DFT results

## Ag₃Zn (P6₃/mmc, No. 194)
DFT-r2SCAN results
C11: 145 GPa
C12: 93.6 GPa
C13: 73.3 GPa
C33: 170 GPa
C44: 14.5 GPa

## barytocalcite Ba₀.₅Ca₀.₅CO₃
DFT-r2SCAN results
C46: -13.5 GPa

## SrV₂O₆ (C2/m, No. 12)
DFT-r2SCAN results
C44: 56.5 GPa
C55: 38.5 GPa
C66: 16.1 GPa
C15: -20.0 GPa
C25: 0.2 GPa
C35: -22.1 GPa

## C₁₄H₈Mn₂MoN₁₂ (P1̄, No. 2)
r²SCAN+rVV10 results
C44: 7.6 GPa
C55: 13.4 GPa
C66: 8.3 GPa
C14: -2.9 GPa
C15: -2.8 GPa
C16: 2.8 GPa

## P2S3 (P21/c)
r²SCAN+rVV10 results
C44: 10.6 GPa
C55: 30.7 GPa
C66: 3.4 GPa
C15: -1.0 GPa
C25: 1.8 GPa
C35: 0.7 GPa

## LaCoZn (C2/m, No. 12)
DFT-r2SCAN results
C46: 12.3 GPa

## SrY2GeN4 (Cmcm)
DFT-r2SCAN results
C44: 61.5 GPa
C55: 92.8 GPa
C66: 78.8 GPa

## Sc₄Ni₂IrCu (R3̄m, No. 166)
DFT-r2SCAN results
C11: 199 GPa
C12: 86.4 GPa
C13: 83.2 GPa
C33: 197 GPa
C44: 55.3 GPa
C14: -1.7 GPa